DFT results

Calculations on the first transition state in the aqueous cleavage of the Zn-O bond of Zn(OH)(H2O)2-OZn(OH)(H2O)2 (a cluster model of an oxide of In, Ga, Zn or Sn, such as IGZO or ITO) by HF2⁻ with NH4⁺ (3 further explicit waters, etchant at 1 mol/L, its parts already together, a path on which the metal first binds the new group; at this point: Zn-F forms) with B3LYP-D4/C-PCM yield a Zn–O distance to the leaving group of 1.979 Å, an absolute value of the imaginary frequency of 105 1/cm, an internuclear distance of the nascent Zn–F bond of 2.440 Å and a bond angle between the attacking and departing groups of 90 °.

Calculations on the second intermediate in the aqueous cleavage of the Zn-O bond of Zn(OH)(H2O)2-OIn(OH)2(H2O) (a cluster model of an oxide of In, Ga, Zn or Sn, such as IGZO or ITO) by oxalic acid (3 further explicit waters, etchant at 1 mol/L, a path on which the metal first binds the new group; at this point: with the bond whole and a new group other than water on the metal) with B3LYP-D4/C-PCM yield a Zn–O distance to the leaving group of 1.994 Å.

Calculations on the first transition state in the aqueous cleavage of the Zn-O bond of Zn(OH)(H2O)2-OGa(OH)2(H2O) (a cluster model of an oxide of In, Ga, Zn or Sn, such as IGZO or ITO) by HCl (3 further explicit waters, etchant at 1 mol/L, its parts already together, a path on which the metal first binds the new group; at this point: Zn-Cl forms) with B3LYP-D4/C-PCM yield a Zn–O distance to the leaving group of 1.976 Å, an absolute value of the imaginary frequency of 62 1/cm, an internuclear distance of the nascent Zn–Cl bond of 3.128 Å and a bond angle between the attacking and departing groups of 71 °.

Calculations on gaseous Zn(OAc) (name: (acetato)zinc) with ωB97X-D3(BJ) yield a distance between the central Zn atom and a coordinating O atom of 2.083 Å and an oxygen–zinc–oxygen angle of 64 °.

Calculations on gaseous Zn(OH) with PBE0-D3(BJ) yield an interatomic distance between the central zinc atom and the oxygen atom of the ligand of 1.813 Å, a central Zn atomic charge from intrinsic atomic orbitals of 0.77 e and a Q_Bader of the central Zn of 0.61 e.

Calculations on the first transition state in the aqueous cleavage of the Zn-O bond of Zn(OH)(H2O)2-OZn(OH)(H2O)2 (a cluster model of an oxide of In, Ga, Zn or Sn, such as IGZO or ITO) by H2PO4⁻ (3 further explicit waters, etchant at 1 mol/L, a path on which the metal first binds the new group; at this point: Zn-O forms) with B3LYP-D4/C-PCM yield a Zn–O distance to the leaving group of 1.966 Å, an absolute value of the imaginary frequency of 56 1/cm, an internuclear distance of the nascent Zn–O bond of 3.071 Å and a bond angle between the attacking and departing groups of 83 °.